DFT results

Formula; Space group; Case; Functional; Remark; Result; observed
C₂Nb₂Ti (110); C2/c; t_film = 13.3 Å; r2SCAN; -; "mean NN distance 2.095 Å; vertical distance between the film's topmost and bottommost nuclei 12.04 Å; smallest interatomic separation 2.048 Å"; -
Ga₂HfPd₃; P3̄m1; neutral Ga vacancy defect (Vac_Ga) (next to 3 Ga, 3 Hf and 8 Pd), 36 atoms per supercell, pure elements as reference; PBEsol; -; ΔEf 1.4 eV; -
AgAsBi₂Si₂; Cc; -; r2SCAN; -; "average distance between As and its 4 nearest neighbours 2.478 Å; average distance between Bi and its 4 nearest neighbours 2.742 Å"; -
AsMnO₈Y₂; I4̄m2; -; r2SCAN; doubtful; CBM effective mass 2.49 m₀; -
RhRu₃ (100); Imm2; t_film = 6.7 Å; r2SCAN; -; "mean NN distance 2.558 Å; vertical distance between the film's topmost and bottommost nuclei 5.263 Å; smallest interatomic separation 2.518 Å"; -
indium orthoniobate (InNbO₄); C2; -; r2SCAN; -; average distance between Nb and its 5 nearest neighbours 1.970 Å; -
BrO₂U; Cmcm; sheet, 2-layer; LDA+U+SOC; doubtful; ionization potential 7.5 eV; -
Nb4W3Mo4; -; (110) film, about 9 Å thick (on the ordered crystal's own axes), with Ta for the outermost W; HSEsol; -; work function Φ 4.3 eV; -
Cu₂Ge₃O₈ (100); C2/m; t_film = 9.6 Å; r2SCAN; not the ground state; surface energy 0.6 J m-2; -
V2Fe3Pt3; Pmmm; neutral V-on-Fe antisite (site 1 of 3), 32-atom cell; r2SCAN; doubtful; "average DOS within approximately ±0.4 eV of the Fermi level 0.666 states/eV per atom; spin polarisation near the Fermi level -59.25 %; cell spin magnetic moment 15.51 μ_B; maximum local spin moment 3.068 μ_B"; -
InNi₆PdSbSn₃; Pmm2; -; vdW-DF2; -; formation energy per atom -0.1 eV per atom; -
AuFe₂Pt (110); P4/mmm; t_film = 3.8 Å; PBEsol+SOC; -; net magnetization 1.7 μ_B/atom; -
RhAl3; P63/mmc; -; HSE06; doubtful: it includes the strain energy of another functional's geometry; formation energy per atom -0.8 eV per atom; -
chalcopyrite MgSiAs2; I-42d; Hf substituting for Mg, 1 in 10; r2SCAN; -; "cell spin magnetic moment 2 μ_B; maximum local spin moment 0.694 μ_B"; -
TiPSe; Immm; (001) surface, 12.0 Å film; r2SCAN+SOC; doubtful: it includes the strain energy of another functional's geometry; surface energy 1.4 J m-2; -
S₃SeZn₄; Cm; -; HSE06; -; calculated electronic band gap 3.1 eV; -
CaMgY2; P4/mmm; (110) surface, 5.3 Å film; r2SCAN; -; surface energy 0.8 J m-2; -
Au₃Rh₂Zn₄ (101̄0); P3̄m1; t_film = 7.4 Å; r2SCAN+D3(BJ)+SOC; doubtful: it includes the strain energy of another functional's geometry; surface energy 1.9 J m-2; -
InSbTe₃; Pnma; sheet, 2-layer; r2SCAN+D3(BJ); -; ionization potential 5.1 eV; -
Pb₆SSe₆Sn; Cm; neutral Pb vacancy defect (Vac_Pb) (site 3 of 6), 42 atoms per supercell, pure elements as reference; PET-OMat-S (machine-learned potential); -; ΔEf 1.3 eV; -
GeHgS; -; (11-20) film, thickness of about 9 Å, with substitution of the outermost Ge by Pb; PBEsol; -; ionization potential 4.2 eV; -
CdHgSeTe; Cm; -; HSE06; -; formation energy per atom -0.5 eV per atom; -
Ir₄Ni (100); I4/m; t_film = 11.9 Å; HSE06; doubtful: it includes the strain energy of another functional's geometry; surface energy 3.4 J m-2; -
In₃PSi₃Te₈; P1; pair arrangement: intermediate; MACE-MPA-0+D3(BJ) (machine-learned potential); -; pair interaction energy (negative = attractive) 0.053 eV; -
Eu2H3Cl; P-3m1; I substituting for Cl, 1 in 4; r2SCAN; -; "calculated widest gap in the density of states around EF 0.275 eV; calculated occupied-unoccupied gap 0.275 eV"; -
LaNRhSi; P4/nmm; -; HSE06; -; calculated electronic band gap 0.0 eV; -
tetracobalt nitride (Co₄N); Pm3̄m; -; PBEsol+DMFT; -; "long-time d-shell moment in the paramagnet (maximum over sites) 1.687 μ_B; largest instantaneous d-shell moment m_inst 1.899 μ_B"; -
Cl₆HgK₂Mn (110); P1̄; t_film = 10.8 Å; r2SCAN+rVV10; "not the ground state; doubtful: it includes the strain energy of another functional's geometry"; surface energy 0.2 J m-2; -
perovskite calcium metaplumbate (100); -; t_film = 8.9 Å; r2SCAN; -; ionization potential 6.4 eV; -
Re₃S₄SnTe₄; R3m; As dopant on a S site (As_S) (next to 3 Re), sublattice concentration 1/16; r2SCAN+D3(BJ); doubtful: it includes the strain energy of another functional's geometry; ΔE_sub 1.1 eV; -
HLa₂LiO₃ (010); Immm; t_film = 5.6 Å; MACE-MPA-0 (machine-learned potential); -; surface energy 1.0 J m-2; -
zinc-blende cadmium monosulfide; F4̄3m; -; PBEsol+SOC; -; "calculated widest gap in the density of states around EF 1.003 eV; calculated occupied-unoccupied gap 1.003 eV"; band gap 2.42 eV (sphalerite, 298 K)